{"formula": "a-In–Ga–Zn–O with cation ratio In:Ga:Zn = 2:1:1", "case": "O atom (neighbours Ga at 1.97 Å (which has 5 O), Zn at 1.97 Å (4 O), In at 2.06 Å (4 O), In at 2.51 Å (4 O); 2.74 Å from the defect) at an O vacancy holding one H (charge +1; as H on metal; the missing O was bonded to 3 In and 1 Zn; nearest metals Zn at 1.9 Å, In at 2.1 Å, In at 2.5 Å, In at 2.6 Å and Zn at 3.5 Å)", "xc": "LAK on r2SCAN geometries", "remark": "such values missed their lab check; a learned potential made the glass; the sign means little, as η is near 1", "¹⁷O quadrupole coupling constant (C_Q) [MHz]": 3.36, "asymmetry parameter η of the electric field gradient tensor": 0.91}
{"formula": "reaction CHICO* + O* → CICO* + OH* on the Ru(0001) surface", "xc": "RPBE//rev-vdW-DF2", "remark": "further bonds break past the saddle; the top lies below the separated reactants or products", "Ea relative to separately adsorbed reactants [eV]": 1.83}
{"formula": "bare W(110)", "case": "reaction AlMe2(OiPr) → AlC4H10O* + CH3* (AlMe2(OiPr) = isopropoxodimethylaluminium) at a full inhibitor layer of acetylacetone (enol) (bound by Hacac → C5H7O2* + ½ H2; 2.7 per nm²), less one molecule per cell,, 1.48 nm² cell, gas at 10 Pa", "xc": "transition-state theory on optB88-vdW//r2SCAN+rVV10", "remark": "not checked against measurements; from a constrained structure, not a true saddle; the product can fall back, so it assumes a further step that takes 1 s; with estimated vibrations", "log10 of the site-normalized net reaction rate in s⁻¹ at 150 °C, with competing channels neglected": 3.5, "log10 of the site-normalized net reaction rate in s⁻¹ at 250 °C, with competing channels neglected": 2.8, "log10 of the site-normalized net reaction rate in s⁻¹ at 350 °C, with competing channels neglected": 2.4}
{"formula": "a-In–Ga–Zn–O with cation ratio In:Ga:Zn = 2:1:2", "case": "O atom (bonded to 2 In and 1 Ga at 1.82 to 2.11 Å), melt-quench model no. 2, without defects", "xc": "HSE06 on r2SCAN geometries", "remark": "such values missed their lab check; a learned potential made the glass", "¹⁷O quadrupole coupling constant (C_Q) [MHz]": 5.24}
{"formula": "a-InGaO (In:Ga = 1:5)", "case": "metal atom (of those within 4 Å) whose 1s level changes most at an O vacancy (charge +2)", "xc": "r2SCAN ΔSCF", "remark": "not checked against measurements; a learned potential made the glass; without the cell's charged background, about 0.2 eV higher per unit of positive charge; some sites include a lasting rearrangement of the glass", "average Ga 2p binding energy shift for 6 sites occupied by Ga, with respect to the Ga average in the defect-free film [eV]": 0.58, "Ga 2p binding energy minus its mean value in the defect-free film (minimum over 6 Ga sites) [eV]": 0.07, "Ga 2p BE shift vs. the defect-free film's Ga mean (highest of 6 sites occupied by Ga) [eV]": 0.86}
{"formula": "monolayer MoS2, after replacing 5.7 S per nm² by 2 O each", "case": "reaction S(surface) + O2(g) → 2 O(surface) + 1/2 S2(g), 1.40 nm² cell", "xc": "rev-vdW-DF2//r2SCAN+rVV10", "remark": "not checked against measurements; a rebuilt layer, which a real surface needn't reach", "mean ΔE_rxn from zero up to this coverage [eV]": -1.60}
{"formula": "electron-attachment-induced fragmentation of vapor-phase IrH₂ into IrH⁻ and neutral H", "xc": "r2SCAN-D4//ωB97X-D3(BJ)", "remark": "not checked against measurements", "thermochemical reaction threshold ΔE(0 K) [eV]": 1.82}
{"formula": "a-InZnO (In:Zn = 5:1)", "case": "O atom (neighbours In at 2.10 Å (which has 5 O), In at 2.12 Å (5 O), In at 2.15 Å (6 O); 2.96 Å from the defect) at an O vacancy (charge +1; the missing O was bonded to 3 In; nearest metals In at 1.9 Å, In at 2.0 Å, In at 2.1 Å, In at 3.5 Å and In at 3.8 Å)", "xc": "LAK on r2SCAN geometries", "remark": "a learned potential made the glass; it may ionize in a larger cell; this form is never the stable one in HSE06", "s-channel spin population in the atom's projector augmented-wave sphere [electrons]": 0.004, "on-site p spin magnetisation within the PAW radius [electrons]": 0.047}
{"formula": "a-SiO₂ (4.1 OH/nm²)", "case": "H2 adsorbed on a full inhibitor layer of 1,2,4-triazole (bound by triazole + OH* → C2H2N3* + H2O; 3.4 per nm²), supercell area of 1.45 nm²", "xc": "transition-state theory on HSE06-D3(BJ)//r2SCAN+rVV10", "remark": "r2SCAN+rVV10 missed its lab check on layers' densities and losses; one patch of a glass that a learned potential made; the slab has a lower form", "log10 of the molecular desorption rate constant in s⁻¹ at 150 °C": 12.7, "log10 of the molecular desorption rate constant in s⁻¹ at 250 °C": 12.8, "log10 of the molecular desorption rate constant in s⁻¹ at 350 °C": 12.8, "log10 of the molecular desorption rate constant in s⁻¹ at 450 °C": 12.9}
{"formula": "Cu(111) (clean surface)", "case": "reaction Ru(EtCp)2 → Ru(EtCp)* + EtCp* (Ru(EtCp)2 = bis(ethylcyclopentadienyl)ruthenium) at a full inhibitor layer of 1,3-dimethylimidazol-2-ylidene (bound by IMe → C5H7N2* + ½ H2; 3.4 per nm²), 1.48 nm² supercell, gas pressure 10 Pa", "xc": "transition-state theory on r2SCAN+rVV10", "remark": "not checked against measurements; a surface atom is drawn up, over an unknown barrier; from a constrained structure, not a true saddle; the final products' energy is unknown; with estimated vibrations", "log10 of the site-normalized net reaction rate in s⁻¹ at 150 °C, with competing channels neglected": -42.3, "log10 of the site-normalized net reaction rate in s⁻¹ at 250 °C, with competing channels neglected": -34.3, "log10 of the site-normalized net reaction rate in s⁻¹ at 350 °C, with competing channels neglected": -28.8}
{"formula": "a-InGaZnO₄ obtained at a quenching rate of 270 K ps⁻¹", "case": "In atom (neighbours O at 2.05, 2.06, 2.08 and 2.08 Å; nearest metal Zn at 3.00 Å; 2.4 Å from the defect) at an O vacancy (charge +2; the missing O was bonded to 1 In and 2 Zn; nearest metals Zn at 1.9 Å, Zn at 2.3 Å, In at 2.4 Å, Zn at 3.3 Å and In at 3.3 Å)", "xc": "HSE06 ΔSCF on r2SCAN geometries", "remark": "not checked against measurements; a learned potential made the glass; without the cell's charged background, about 0.2 eV higher per unit of positive charge", "In 3d XPS binding energy shift vs. the mean over In atoms in the defect-free film [eV]": 0.88}
{"formula": "the reaction MoO2I2* + Si* → MoO2I* + SiI* on Mo(110)", "xc": "r2SCAN+rVV10//rev-vdW-DF2", "remark": "the same calculation in rev-vdW-DF2 missed its lab check", "Ea relative to separately adsorbed reactants [eV]": 1.54}
{"formula": "In-substituted wurtzite Ga₀.₇₅Sc₀.₂₅N (16.7% cation-site substitution)", "case": "unstressed single-domain crystal, disorder represented by a single Ga₂₈Sc₁₂In₈N₄₈ quasirandom cell", "xc": "DFT-LDA", "remark": "not checked against measurements", "piezoelectric coefficient e33 [C/m²]": 1.54, "piezoelectric coefficient e31 [C/m²]": -0.57, "piezoelectric coefficient e15 [C/m²]": -0.31, "thin-film piezoelectric stress constant e31,f (clamped) [C/m²]": -1.32}
{"formula": "Ir", "sg": "Fm-3m", "case": "O interstitial at the 60° 1/2⟨110⟩ dislocation, slip vector 1/2⟨110⟩ on (111), line sense along ⟨110⟩, one defect per 8.1 Å of dislocation length", "xc": "DFT (PBEsol)", "remark": "the same calculation in r2SCAN missed its lab check in other metals", "Eb to the dislocation, positive if attractive [eV]": 1.95}
{"formula": "Hacac adsorbed on Rh(111)", "case": "Hacac: acetylacetone (enol)", "xc": "r2SCAN+rVV10//rev-vdW-DF2", "remark": "the same calculation in rev-vdW-DF2 missed its lab check on binding energies; the slab's lower magnetic state isn't used", "adsorption Gibbs free energy ΔG_ads(T, p) at T = 200 °C and p = 10 Pa, harmonic approximation [eV]": -0.56, "adsorption Gibbs free energy ΔG_ads(T, p) at T = 300 °C and p = 10 Pa, harmonic approximation [eV]": -0.25, "adsorption Gibbs free energy ΔG_ads(T, p) at T = 400 °C and p = 10 Pa, harmonic approximation [eV]": 0.06}
{"formula": "rutile TiO₂ with 1 Ti replaced by Zr in a supercell of 8 formula units", "case": "fully strained epitaxial (101) film on MoO₂, P1 phase, ideal rutile axes", "xc": "PBEsol on r2SCAN+rVV10 geometries", "remark": "not checked against measurements; for one orientation of the dopants", "average Born effective charge of O along the a axis [e]": -2.67, "average O Born charge Z* parallel to b [e]": -2.83, "site-averaged BEC of O along c [e]": -3.64}
{"formula": "C₂H₅* decomposition to CH₃* and CH₂* over the Si-terminated (210) facet of TiSi (lattice parameters ordered b < c < a)", "xc": "RPBE//rev-vdW-DF2", "Ea from the adsorbed reactant [eV]": 1.65}
{"formula": "cubic diamond (C)", "case": "Mg in an interstitial position, electrically neutral, 1x10^20 defects/cc", "xc": "PBEsol (partly with r2SCAN force constants) + T-matrix and Boltzmann transport", "remark": "the same calculation in r2SCAN missed its lab check; from a small supercell, whose images affect the defect strongly", "lattice thermal conductivity reduction at room temperature [%]": 80, "increase in inverse thermal conductivity at room temperature [m K/kW]": 1.7}
{"formula": "the gas-phase dissociative ionization e⁻ + TeO2Cl → TeOCl + O⁺ + 2 e⁻", "xc": "CCSD(T)//ωB97X-D3(BJ)", "remark": "not checked against measurements", "thermochemical reaction threshold ΔE(0 K) [eV]": 15.85}
{"formula": "[Zr(NO₂)(OH)₃(H₂O)₂] dissolved in water", "case": "distorted octahedral, singlet, ligand bound by 1 O; ligand, in any protonation state: nitrite", "xc": "ωB97M-V/SMD//B3LYP-D4 with no outer waters", "HOMO energy [eV]": -9.771, "LUMO energy (may be a diffuse state) [eV]": 0.618, "continuum solvation energy [kJ/mol]": -167.3, "net dipole moment [D]": 11.35}
{"formula": "rhombohedral LaAlO₃", "sg": "R-3c", "case": "aluminum–oxygen divacancy, energetically preferred configuration in each charge state", "xc": "DD-r2SCAN", "remark": "rough, as the host's stress is far from linear; not checked against measurements", "pressure coefficient of the (-1/-2) transition level relative to the valence band maximum [meV/GPa]": 7, "d[EC − ε(-1/-2)]/dP [meV/GPa]": -16}
{"formula": "interstitial O₂ in amorphous In-Zn-O (In:Zn = 1:2)", "case": "site: beside a void, form at q = 0: triplet O₂, metal bonds: none on either O", "xc": "HISS", "remark": "a learned potential made the glass; not checked against measurements, and a related check on crystals missed; one site in one model", "(0/-2) thermodynamic transition level below the conduction band edge [eV]": 1.03, "(0/-1) thermodynamic transition level below the conduction band edge [eV]": 0.92, "(-1/-2) thermodynamic transition level below the conduction band edge [eV]": 1.14}
{"formula": "P42/nmc tetragonal ZrO₂, Al on 6.25% of cation sites, compensating O vacancies on 1.56% of O sites", "case": "on a (111) polar-phase template at +1% epitaxial strain, in its own energetically favored orientation, one Zr₃₀Al₂O₆₃ quasirandom configuration", "xc": "DFT (PBEsol)", "remark": "not checked against measurements", "shortest pseudocubic lattice parameter [Å]": 5.068, "middle pseudocubic lattice parameter [Å]": 5.070, "maximum pseudocubic lattice parameter [Å]": 5.198}
{"formula": "reaction 3 Ir(CH2CHCH2)(CO)3(g) + 5 SiH4(g) → Ir3Si5(s) + 3 CH3CHCH2(g) + 9 CO(g) + 17/2 H2(g)", "xc": "ωB97M(2) with measured sublimation enthalpies and rev-vdW-DF2's formation energy of the solid", "remark": "the same calculation in ωB97M-V missed its lab check", "ΔHr at 298 K [eV]": -1.56}
{"formula": "ScSi", "sg": "Cmcm", "case": "stoichiometric crystal", "xc": "RPBE + transition-state theory with r2SCAN vibrations", "remark": "the same calculation in r2SCAN missed its lab check on diffusion in compounds; a lower path may exist", "Arrhenius activation energy of the b-axis mass-transport diffusion coefficient of complete formula units (not a tracer coefficient) at 300 °C [eV]": 4.74, "log10[Df.u. (cm² s⁻¹)] for net mass transport, not tracer diffusion, at 100 °C, ∥ b": -62.7, "log10[Df.u. (cm² s⁻¹)] for net mass transport, not tracer diffusion, at 300 °C, ∥ b": -40.3, "log10[Df.u. (cm² s⁻¹)] for net mass transport, not tracer diffusion, at 400 °C, ∥ b": -34.1}
{"formula": "Ag", "sg": "Fm-3m", "case": "under (111)[11-2] shear, all other stress components relaxed", "xc": "r2SCAN meta-GGA", "remark": "so low a stress is rough, and there may be a later peak", "τ_true(γ = 17.5%) [GPa]": 1.21, "τ_true(γ = 21%) [GPa]": 1.02}
{"formula": "pristine Ru(0001) compared to a-SiO₂ with a surface OH density of 4.1 per nm²", "case": "initial uptake of MoOF4 with no inhibitor, under 10 Pa of precursor", "xc": "transition-state theory on r2SCAN+rVV10 (no better than guessing on published processes)", "remark": "this method missed its lab check on sticking probabilities; first steps on ideal surfaces, not a film's selectivity; one patch of a glass that a learned potential made; the limits are for a further step that takes 1 s or no time; the slab has a lower form; this approach missed its lab check on selectivity; uptake on Ru(0001) may be too high", "lower limit of log_10[R_uptake(Ru(0001))/R_uptake(SiO₂)] at 550 °C": -0.1, "upper estimate of log10 of the uptake rate on Ru(0001) relative to SiO₂ at 550 °C": 1.1}
{"formula": "bare Mo(110) versus amorphous SiO2 with 4.1 OH per nm²", "case": "initial uptake of MoCl5 after the inhibitor pentanenitrile (100 Pa; a full layer wherever it stays), precursor at 10 Pa", "xc": "transition-state theory on rev-vdW-DF2//r2SCAN+rVV10 (no better than guessing on published processes)", "remark": "this method missed its lab check on sticking probabilities; first steps on ideal surfaces, not a film's selectivity; one patch of a glass that a learned potential made; the slab has a lower form; this approach missed its lab check on selectivity; uptake on Mo(110) may be too high; uptake on SiO2 may be too low", "log10(R_Mo(110)/R_SiO₂) for uptake at 250 °C": 1.9}
{"formula": "an isolated pair of neutral Ni and Bi atoms", "case": "lowest electronic state found, relative to the separate atoms", "xc": "scalar-relativistic r2SCAN", "remark": "not checked against measurements; lacks spin-orbit coupling, which matters here", "pair potential V(r) at r = 1.6 Å [eV]": 11.23, "pair potential V(r) at r = 1.8 Å [eV]": 2.920, "pair potential V(r) at r = 2 Å [eV]": -0.326, "pair potential V(r) at r = 2.2 Å [eV]": -1.637}
{"formula": "hydroxylated m-ZrO₂(-111) slab with 4.5 bridge-bonded OH per nm² of surface", "case": "Zr atom (in C7H12NOZr; bonded to O, N and 5 C, and to 2 O of the surface) of the adsorbed product of the step O-Zr(C5H5)(NMe2)2* + H2O → O-Zr(C5H5)(NMe2)(OH)* + HNMe2 (earlier: ZrCp(NMe2)3 binds at O-H and loses NMe2 as HNMe2), 0.75 nm⁻² coverage", "xc": "r2SCAN on r2SCAN+rVV10 geometries", "remark": "the product may have lower forms", "Bader atomic charge q(Zr) in the electronic ground state [e]": 2.41, "net Bader charge of the core-ionized zirconium atom, core-hole charge included [e]": 2.33, "Bader electron gain ΔN of the adsorbate in response to core ionization (overestimates the transferred charge)": 0.42}
{"formula": "Ni₃Sb", "sg": "Pmmn", "case": "r2SCAN-relaxed structure, a < c < b", "xc": "PBEsol + Boltzmann transport with a constant relaxation time", "remark": "the same calculation in r2SCAN missed its lab check on Hall coefficients for a constant mean free path", "ordinary Hall coefficient for B ∥ a and ωcτ ≪ 1 at 295 K (RH < 0 for electrons) [×10⁻¹⁰ m³/C]": 1.36, "ordinary Hall coefficient R0 at 295 K in a weak field parallel to b (negative for electron-like carriers) [×10⁻¹⁰ m³/C]": -0.365, "ordinary Hall resistivity per unit field ρH/B at 295 K for weak B along c (negative for electron-like conduction) [×10⁻¹⁰ m³/C]": 0.047, "directional mean of the ordinary Hall coefficient for ωcτ ≪ 1 at 295 K (RH < 0 for electrons) [×10⁻¹⁰ m³/C]": 0.346}
{"formula": "gas-phase dissociation Ta(OMe)4 → Ta(OMe)3 + OCH3", "xc": "r2SCAN-D4//ωB97X-D3(BJ)", "remark": "not checked against measurements", "BDE(0 K) [eV]": 3.95}